Simulation summary

DFT-HSE06 run on KLi2VO4 in #121 (remark: doubtful: two programs disagree under PBEsol) finished: length of lattice vector c = 7.160 angstrom